DFT results

Compound & Symmetry & Case & Functional & Result \\
\hline
Sn$_2$MnTe$_4$(110) surface & C2/m, monoclinic & 11.7 Å film & HSEsol & density of states N(E) averaged over approximately E$_F$ ± 0.2 eV 0.365 states/eV per atom; spin polarisation in the vicinity of the Fermi level -1.18 %; largest single-site spin moment (m$_{max}$) 4.343 μ_B \\
EuBrI & Pnma, orthorhombic & $\mathrm{V_{I}}^{×}$, 24-atom cell & MVS & net μ$_{spin}$ per cell 55 μ_B; largest single-site spin moment (m$_{max}$) 6.666 μ_B \\
Mn$_2$Ga$_5$(100) surface & P4/mbm, tetragonal & 8.7 Å film & DFT (PBEsol) & density of states N(E) averaged over approximately E$_F$ ± 0.2 eV 0.461 states/eV per atom; spin polarisation in the vicinity of the Fermi level -26.26 %; largest single-site spin moment (m$_{max}$) 2.726 μ_B \\
MoRh$_3$Al$_2$ & P4/mmm, tetragonal & - & PET-OMat-S (machine-learned potential) & G$_H$ 120.8 GPa; VRH-averaged elastic modulus E 304.9 GPa; c$_{11}$ 386.2 GPa; c$_{12}$ 99.51 GPa; c$_{13}$ 160.9 GPa; c$_{33}$ 312.0 GPa \\